Ca3BN3 [P4/mmm], Si incorporated on the N sublattice (Si_N) (next to 1 B), 1 out of 12
functional: LAK
remark: doubtful: it includes the strain energy of another functional's geometry
substitution energy E_sub: 5.13 eV

Zr3Ge3N8 [R-3m]
functional: DFT-PBEsol
bulk modulus B: 206 GPa